{"formula": "CF₂-loss channel of (H₃C)₃Si–CF₃", "xc": "CCSD(T) at the basis limit", "E_act [eV]": 1.706, "ΔE_rxn [eV]": 0.726}